Computed values

1. layer of atomic H on the Si/Ti-terminated C54-TiSi2(131) surface, axes a < b < c, 9.5 H atoms/nm²: r²SCAN+rVV10 on rescaled rev-vdW-DF2 geometries (remark: the same calculation in rev-vdW-DF2 missed its lab check on pure metals) mean adsorption energy per H atom (H taken from gaseous ½ H2, negative if exothermic) -0.24 eV